Simulation summary

crystal  space group  case  theory  remark  principal component of A(¹⁷O) with the smallest absolute value [MHz]  ¹⁷O principal hyperfine coupling constant (middle by magnitude) [MHz]  oxygen-17 hyperfine interaction tensor eigenvalue farthest from zero [MHz]  core spin-polarisation contribution to A_iso(¹⁷O) [MHz]
rutile SnO₂  -  complex of F at the O position and a vacant Sn site, charge -2, spin 1/2, about C1 symmetry, nucleus: O with 3 Sn at 2.07 to 2.08 Å, 2.63 Å from the atom with the most spin  HSE06  -  -1.09  -1.76  -35.6  9.27
rock salt MgO  -  P at the O position, charge +1, spin 1, about D3d symmetry, nucleus: O with 6 Mg at 2.10 to 2.16 Å, 2.96 Å from the atom with the most spin, mean of 6 alike  HSE06  -  -6.23  -6.30  -25.4  5.14
baddeleyite-type HfO₂  -  complex of N at the O position and H in an interstitial position, charge +1, spin 1/2, on the O site with 3 Hf at a mean 2.08 Å, about C1 symmetry, nucleus: O with 3 Hf at 2.05 to 2.16 Å, 2.5 Å from the atom with the most spin  HSE06  this charge is never the stable one  -4.67  -5.08  -56.8  14.5
alpha-quartz SiO₂  -  complex of B at the Si position and P at the Si position, charge -1, spin 1/2, about C1 symmetry, nucleus: O with 1 P at 1.61 Å and 1 Si at 1.62 Å, 1.61 Å from the atom with the most spin, the higher in isotropic coupling's size of 2 such  HSE06  this charge is never the stable one  -20.4  -20.7  -34.8  3.04
cubic Y2O3  Ia-3  interstitial H, charge 0, spin 1/2, about C3 symmetry, nucleus: O with 4 Y at 2.26 to 2.32 Å and 1 H at 2.51 Å, 2.51 Å from the atom with the most spin, mean of 3 alike  HSE06  this charge is never the stable one  -4.61  -4.70  -30.3  7.11
HfSiO4  I41/amd  vacancy of O next to a vacancy of Si, charge -3, spin 1/2, about Cs symmetry, nucleus: O with 1 Si at 1.60 Å and 2 Hf at 2.11 to 2.25 Å, 5.74 Å from the atom with the most spin  HSE06  -  -12.8  -12.9  -15.8  0.46
InGaZnO₄  P2/m, #10  complex of Hf at the In position and a vacant Zn site, Ga and Zn ordered in rows, charge 0, spin 1/2, on the In site with 6 O at a mean 2.19 Å, about C1 symmetry, nucleus: O with 2 Ga at 1.86 to 2.18 Å and 2 Zn at 2.01 to 2.02 Å, 2.53 Å from the atom with the most spin  HSE06  this charge is never the stable one  1.28  1.49  -41.8  12.0
beta-Ga₂O₃  -  gallium–oxygen divacancy, charge 0, spin 1/2, on the Ga site with 4 O at a mean 1.84 Å and the O site with 3 Ga at a mean 1.91 Å, about Cs symmetry, nucleus: O with 2 Ga at 1.96 to 1.98 Å, with the most spin  HSE06  -  86.4  88.8  -319  116
c-In₂O₃  -  complex of N at the O position and Si at the In position, charge +1, spin 1/2, on the In site with 6 O at a mean 2.19 Å, about C1 symmetry, nucleus: O with 1 Si at 1.68 Å and 2 In at 2.47 to 2.48 Å, 2.74 Å from the atom with the most spin  HSE06  this charge is never the stable one  -2.08  -2.47  -22.5  5.32
wurtzite ZnO  P63mc  In on Zn's site next to a vacancy of Zn, charge +1, spin 1, about Cs symmetry, nucleus: O with 3 Zn at 1.91 to 1.94 Å, 3.56 Å from the atom with the most spin  HSE06  -  -0.06  -0.60  -5.82  1.70
corundum (Al₂O₃)  -  La at the Al position, charge +1, spin 1/2, about C1 symmetry, nucleus: O with 3 Al at 1.86 to 1.95 Å, 1 O at 2.08 Å and 1 La at 2.22 Å, 2.08 Å from the atom with the most spin  HSE06  -  -10.1  -10.7  -206  54.7
monoclinic ZrO2  P21/c  interstitial C, charge -1, spin 1/2, about C1 symmetry, nucleus: O with 1 C at 1.40 Å and 3 Zr at 2.12 to 2.34 Å, 1.4 Å from the atom with the most spin  HSE06  this charge is never the stable one  8.22  9.30  -64.7  20.2